Simulation summary

According to PBEsol, Ra2LaOsO6 [Fm-3m] (remark: not the ground state) has a volume of 15.9 Å3/atom.